First-principles data

Calculations on Al(CH3)2F adsorbed on Al-terminated RuAl(100) with rev-vdW-DF2 yield a zero-point energy change on adsorption of 0.03 eV, a net Bader charge on the adsorbate of -0.38 e, a work function change on adsorption (one adsorbate per 1.07 nm²) of 0.18 eV and a highest harmonic wavenumber of the adsorbate of 2992 cm-1. With harmonic transition-state theory on RPBE//rev-vdW-DF2, we obtain for F loss from SiFI2* to give SiI2* and F* on the Si-terminated (10-11) facet of hexagonal-phase MoSi2 (remark: the surface itself rearranges) a log10 of the backward rate constant in s⁻¹ (300 °C, per site at unit coverages) of 3.9. With TASK, we obtain for an N dangling bond bonded to two Si, close to the interface of Si2N2O on (001) Si (a-Si2N2O side of interface 2, d = 4.7 Å) (remark: one site in one model; one charge is only metastable; the same calculation in HSE06 missed its lab check) a transition level above valence band of Si (0/-1) of -0.74 eV. With PBE0-D3(BJ) on r2SCAN+rVV10 geometries, we obtain for the reaction Hf-O + H2O → Hf-OH + H-O of one molecule with one Hf-O bond in amorphous HfO2 (at one 2.2 Å bond picked as typical, with the attacked Hf bonded to 6 O, and the leaving O to 4 Hf at angles of 99°, 102° and 105° to the bond) (remark: a learned potential made the glass; the attacked bond doesn't fully break; a higher saddle may lie on the way) a theoretical gap of the cell at Γ (at the transition state) of 5.81 eV. Calculations on the reaction Ru(tmm)(CO)3 → C7H5O3Ru* + H* (by C-H scission; Ru(tmm)(CO)3 = tricarbonyl(trimethylenemethane)ruthenium) at a full inhibitor layer of benzaldehyde (bound by benzaldehyde → C7H5O* + ½ H2; 2.5 per nm²) on Ru (0001), bare (1.57 nm² of surface per supercell) with optB88-vdW//r2SCAN+rVV10 (remark: not checked against measurements; the inhibitors move aside, over an unknown barrier) yield a transition-state energy (relative to the separated reactants) of 1.52 eV, an activation barrier (from the adsorbed state) of 2.38 eV, a shift of the transition-state energy by the inhibitor (inhibited less uninhibited surface, each at its best site) of 4.25 eV and a reaction energy (from the separated reactants to the adsorbed products) of 0.92 eV. Calculations on the gas-phase dissociative ionization e⁻ + Si(OH)2(OMe)2 → Si(OH)2(OMe) + OCH3⁺ (rearranged) + 2 e⁻ with CCSD(T)//ωB97X-D3(BJ) (remark: not checked against measurements) yield a thermochemical threshold energy at 0 K of 12.55 eV. With r2SCAN meta-GGA, we obtain for the Σ13 (320)[001] symmetric tilt grain boundary in L12 Al3Sc (remark: not checked against measurements; a lower structure may exist) a grain boundary energy of 0.953 J/m² and an excess volume per area of 0.49 Å. Calculations on molybdenum at the coincidence interface joining Ru(0001) to a graphene bilayer (a single solute atom per 0.82 nm², 13:16 in-plane cell ratio, misoriented by 13.9°, graphene strained -1%/-1%) with rev-vdW-DF2 (remark: the same calculation in r2SCAN missed its lab check; an idealized interface, with no sites tried inside the graphene) yield a Rice-Wang change in the work of separation per solute atom (negative if embrittling) (solute on the Ru fracture surface) of 0.04 eV. With DD-PBE0, we obtain for a-InGaZnO (In:Ga:Zn = 3:1:1) with one O atom replaced by Cl (O site, originally CN = 4 with r(O–In) = 2.10, 2.18, 2.23, 2.40 Å) (remark: a learned potential made the glass; not checked against measurements; one site in one model) a reaction energy of filling the O vacancy (negative if favourable) (from ½Cl2, charge 0 when empty and +1 when filled, Fermi level at the conduction band minimum) of -2.28 eV and a reaction energy of filling the O vacancy (negative if favourable) (from ½Cl2, charge +2 when empty and +1 when filled, Fermi level at the conduction band minimum) of -2.48 eV. With scalar-relativistic PBE0, we obtain for an isolated neutral Mg–Mg atom pair (pair energy minus the sum of the isolated-atom energies, lowest state found) (remark: not checked against measurements) an interaction energy (0.8 Å apart) of 98.13 eV, an interaction energy (0.9 Å apart) of 61.69 eV, an interaction energy (1 Å apart) of 40.72 eV, an interaction energy (1.1 Å apart) of 28.32 eV, an interaction energy (1.2 Å apart) of 20.70 eV and an interaction energy (1.3 Å apart) of 15.78 eV. Calculations on Ge-doped polar orthorhombic Hf0.5Zr0.5O2 (Pca2₁) with Ge on 6.25% of cation sites ((111) layer biaxially strained by -2%, one Hf15Zr15Ge2O64 quasirandom cell, no configurational averaging) with r2SCAN+rVV10 yield a density of 8.277 g/cm³ and an effective polar phonon frequency of 300 cm-1. Calculations on the gas-phase dissociative electron attachment e⁻ + MoCl(PMe3)2 → MoCl(PMe3)⁻ + PMe3 with r2SCAN-D4//ωB97X-D3(BJ) (remark: not checked against measurements) yield a thermochemical threshold energy at 0 K of 0.67 eV. Calculations on the reaction AsH3(g) → AsH2* + H* (dissociative adsorption) at the two atoms of one dimer (bare Si and bare Si) on clean Si(001)-2×1, with one Ga atom just under the site (2.36 nm² cell) with transition-state theory on RPBE//r2SCAN+rVV10 (remark: r2SCAN+rVV10 missed its lab check on barriers; the adsorbed state is at another site) yield a log10 of the rate constant of crossing the barrier in s⁻¹ (from the adsorbed state, 400 °C) of 9.0, a log10 of the rate constant of crossing the barrier in s⁻¹ (from the adsorbed state, 600 °C) of 9.8, a log10 of the rate constant of crossing the barrier in s⁻¹ (from the adsorbed state, 800 °C) of 10.4 and a log10 of the rate constant of crossing the barrier in s⁻¹ (from the adsorbed state, 1000 °C) of 10.7. With r2SCAN on HSE06 geometries, we obtain for F on C's site next to a vacancy of Si in 4H-SiC (P63mc) (4H polytype, charge +1, spin 1, on the hexagonal site of Si and the quasi-cubic site of C, about Cs symmetry, nucleus: C with 4 Si at 1.88 to 1.90 Å, 2.98 Å from the atom with the most spin, mean of 4 alike) (remark: in a test radical the isotropic part was over 25% off the all-electron value) an isotropic ¹³C hyperfine coupling a of 7.54 MHz and an axial ¹³C hyperfine coupling b (A∥ = a + 2b) of 1.69 MHz. Calculations on the reaction O-H* + PCl3 → O-PCl2* + HCl on amorphous SiO2 with 4.1 OH/nm² (1.45 nm² of surface per supercell) with r2SCAN+rVV10 (remark: one patch of a glass that a learned potential made; the slab has a lower form) yield a H-Cl distance at the transition state (a bond that the reaction forms) of 2.66 Å, a P-O distance at the transition state (a bond that the reaction forms) of 2.47 Å, a H-O distance at the transition state (a bond that the reaction forms) of 1.58 Å, a O-H distance at the transition state (a bond that the reaction breaks, shorter of two) of 0.97 Å, a O-H distance at the transition state (a bond that the reaction breaks, longer of two) of 1.00 Å and a P-Cl distance at the transition state (a bond that the reaction breaks) of 2.37 Å. Calculations on the homogeneous gas-phase protolytic reaction between SiH2Cl2 and HI producing SiH2ClI and HCl with ωB97M-V//ωB97X-D3(BJ) yield a Eckart tunneling factor at the highest transition state (100 °C) of 1, a Eckart tunneling factor at the highest transition state (200 °C) of 1, a Eckart tunneling factor at the highest transition state (300 °C) of 1 and a Eckart tunneling factor at the highest transition state (400 °C) of 1.